Simulation summary

Task: estimate the HSE06 hybrid DFT result for the (100) orthorhombic ordered Mg₀.₂Zn₀.₈Se₀.₈Te₀.₂ surface [Imm2] (thickness t = 8.2 Å).
Answer: calculated minimum vertical band gap 2.573 eV

Q: What does HISS+SOC give for the (010) orthorhombic Sr₂CeO₄ surface [Pbam] (thickness t = 15.4 Å)?
A: The calculated minimum vertical band gap is 4.695 eV.

Q: What does DFT-LDA give for the (11-20) trigonal MgCd₂STe₂ surface [P3m1] (thickness t = 6.6 Å)?
A: The calculated minimum vertical band gap is 1.839 eV.

Task: estimate the HSE06 hybrid DFT result for Ge [P43212].
Answer: calculated minimum vertical band gap 0.979 eV

Task: estimate the GGA-PBEsol result for the (100) orthorhombic ordered Cd₀.₄Hg₀.₆Te surface [Imm2] (thickness t = 9.2 Å).
Answer: calculated minimum vertical band gap 0.899 eV

Q: What does HSE06 hybrid DFT give for the (10-11) trigonal SrTa₂O₆ surface [P-31m] (thickness t = 10.4 Å)?
A: The calculated minimum vertical band gap is 6.077 eV.
In the lab, bulk SrTa2O6 (orthorhombic, Pnma) shows a band gap of 4.4 eV.

Task: estimate the r2SCAN meta-GGA result for the (101) surface of CdSe [P42/mnm] (11.2 Å film).
Answer: calculated minimum vertical band gap 1.759 eV
As measured, bulk CdSe (α, P63mc) has a band gap of 1.74 eV (298 K).

Q: What does HSE06+D3 give for a freestanding sheet of monoclinic HgTeSe₂ [C2/m] (N = 2 layers)?
A: The calculated minimum vertical band gap is 1.371 eV.

Q: What does DFT-LDA give for the (100) tetragonal ordered Hg₀.₄Zn₀.₆Te surface [I-4m2] (thickness t = 6.6 Å)?
A: The calculated minimum vertical band gap is 1.323 eV.

Task: estimate the HSE06 hybrid DFT result for the (100) monoclinic CdHgZnS₃ surface [P2₁] (thickness t = 6.0 Å).
Answer: calculated minimum vertical band gap 2.791 eV

Task: estimate the HSE06 hybrid DFT result for the (100) tetragonal Rb₄GaI₅ surface [I4] (thickness t = 11.2 Å).
Answer: calculated minimum vertical band gap 4.114 eV

Task: estimate the HSE06 hybrid DFT result for trigonal MgLaCuP₂ [P3m1].
Answer: calculated minimum vertical band gap 1.897 eV